{"formula": "CsGaTe2 (1 1 0)", "sg": "I4/mcm, No. 140", "xc": "r2SCAN+rVV10", "remark": "about 1.3 eV more on a face of like energy", "semilocal ionization energy [eV]": 2.98, "E_vac − E_CBM (semilocal DFT) [eV]": 1.74}
{"formula": "RbK3Lu3HfO7N (0 1 0)", "sg": "Pmn21, No. 31", "xc": "r2SCAN+rVV10", "semilocal ionization energy [eV]": 1.15, "E_vac − E_CBM (semilocal DFT) [eV]": -2.12}